Simulation summary

Compound; System; Functional; Remark; Result
the reaction HfCp2(NH)Cl2* → HfCp2Cl2* + NH* on Hf/N-terminated HfN(100); -; optB88-vdW//rev-vdW-DF2; this method puts whole depositions too far uphill; reaction energy (each species adsorbed separately) 1.37 eV
the reaction Al(N(CH3)2)(EtCp)* → Al(N(CH3)2)* + (EtCp)* on Al-terminated Ni2Al3(10-11); -; rev-vdW-DF2; this method puts whole depositions too far uphill; reaction energy (each species adsorbed separately) -0.30 eV
the reaction N2O* → N2* + O* on Rh(111) precovered with 1.9 (EtCp) per nm²; 1.57 nm² cell; RPBE//rev-vdW-DF2; not checked against measurements; reaction energy (each species adsorbed separately) -2.57 eV
reaction CuCl* + Si(CH3)3* → Cu* + SiCl(CH3)3* on Cu(111); -; optB88-vdW//rev-vdW-DF2; this method puts whole depositions too far uphill; reaction energy (each species adsorbed separately) 0.12 eV
the reaction CH2N* → CH2* + N* on Al-terminated D023-ZrAl3(110); -; rev-vdW-DF2; not checked against measurements; reaction energy (each species adsorbed separately) -0.58 eV
CH3CH2I* → C2H5* + I* on Ir(111) at a MeCp precoverage of 1.9 nm⁻²; surface cell area 1.61 nm²; optB88-vdW//rev-vdW-DF2; not checked against measurements; reaction energy (each species adsorbed separately) -1.18 eV
α-cristobalite SiO2(101) with 4.9 single silanols per nm²; "reaction O-GaMe2* + O3 → O-GaMe(OOOMe)* (oxidant's insertion; following O-H* + GaMe3 → O-GaMe2* + CH4; the grafted Ga is bonded to one O and one OH of the surface), 1.63 nm² cell"; RPBE//r2SCAN+rVV10; not checked against measurements; "reaction energy (from the separated reactants to the product) -2.27 eV; reaction energy (from the separated reactants to the product, at the best site found) -2.17 eV"
2×1-reconstructed Si(001) with rebonded SB steps, otherwise H-terminated; reaction CH3* + H* → CH4(g) (recombinative desorption) at two neighbouring rebonded atoms at a step's foot (Si-CH3 and Ge-H), 4.73 nm² surface cell; RPBE//r2SCAN+rVV10; "not checked against measurements; a state with two lone dangling bonds may have a lower, spin-polarized form"; "reaction energy (to the separated products) 1.34 eV; reaction energy (to the adsorbed products, before desorption) 1.42 eV; desorption energy of the gaseous product -0.08 eV"
decomposition of adsorbed CHC(CH)O to adsorbed CHCO and adsorbed CH on Al/Ru-terminated RuAl(110); -; RPBE//rev-vdW-DF2; not checked against measurements; reaction energy (each species adsorbed separately) -0.46 eV
dissociation of adsorbed CH3CH2CH3 into CH3CHCH3* and H* on Al-terminated NiAl(100); -; optB88-vdW//rev-vdW-DF2; not checked against measurements; reaction energy (each species adsorbed separately) -0.61 eV
reaction Si2H6* → 2 SiH3* on Ni-terminated δ-Ni2Si(100) (axes b < a < c) precovered with 5.7 Cl per nm²; surface cell area 1.05 nm²; RPBE//rev-vdW-DF2; "not checked against measurements; the layer rearranges into a higher form than its reference, and a lower one may exist; it may split as it lands"; reaction energy (each species adsorbed separately) -0.76 eV
diamond(111) fully terminated by H, one per top-layer C atom; etch step (*C)3CH + OH(g) → (*C)3C• + H2O(g) (OH• taking H), 0.88 nm² surface cell; HSE06-D3(BJ)//r2SCAN+rVV10; not checked against measurements; "reaction energy (from the separated reactants to the separated products) -0.81 eV; reaction energy (from the separated reactants to the adsorbed products, before desorption) -1.11 eV; desorption energy of the gaseous product 0.30 eV"
the reaction H2O* + O* → 2 OH* on Al/Rh-terminated RhAl(110) precovered with 6.9 Al(CH3) per nm²; 1.01 nm² cell; optB88-vdW//rev-vdW-DF2; "not checked against measurements; an adsorbed state may be short-lived; the surface itself rearranges; the layer rearranges into a higher form than its reference, and a lower one may exist"; reaction energy (each species adsorbed separately) -0.71 eV
otherwise Cl-terminated Ge(001)-(2×1); reaction Br* + H* → HBr(g) (recombinative desorption) at the two atoms of one dimer (Ge-Br and Sn-H), 2.56 nm² surface cell; rev-vdW-DF2//r2SCAN+rVV10; not checked against measurements; "reaction energy (to the separated products) 1.26 eV; reaction energy (to the adsorbed products, before desorption) 0.73 eV; desorption energy of the gaseous product 0.53 eV"
CH3C(CH)(CH2)NH2* dissociation to CH3C(C)(CH2)NH2* + H* at the (111) surface of platinum; -; rev-vdW-DF2; not checked against measurements; reaction energy (each species adsorbed separately) 0.03 eV
the reaction CH2CHCHCCH2* → CH2CCHCCH2* + H* on Al/Cu-terminated η2-CuAl(001) (axes b < c < a); -; rev-vdW-DF2; not checked against measurements; reaction energy (each species adsorbed separately) 0.68 eV